According to GLLB-SC, WMoO6 in Amm2 (at 4.5 GPa) (remark: doubtful) has an electron effective mass m* of 0.55 m_0.
According to WC, GaO₄TlZn in R3m, rhombohedral (at 3 GPa) has an electron effective mass m* of 0.13 m_0.
At the GGA-PBEsol level, Mg₆S₃SeTe₂ in Pmm2, orthorhombic shows an electron effective mass m* of 0.23 m_0.
At the rev-vdW-DF2 level, GaInS₃ in C2/m, monoclinic (+1% biaxial strain in the (001) plane) shows an electron effective mass m* of 0.11 m_0.
According to revPBE, ordered Sc₀.₅In₀.₅N in R3̄m, rhombohedral has an electron effective mass m* of 0.73 m_0.
At the PBE+D3 level, In3GaSe4 in P3m1 shows an electron effective mass m* of 0.08 m_0.
At the GGA-PBEsol level, ordered Mg₀.₂₅Zn₀.₇₅O in Cm, monoclinic (-0.5% uniaxial strain along [001]) shows an electron effective mass m* of 0.20 m_0.
At the vdW-DF2 level, CuO₃Ta in R3̄c, rhombohedral shows an electron effective mass m* of 0.60 m_0.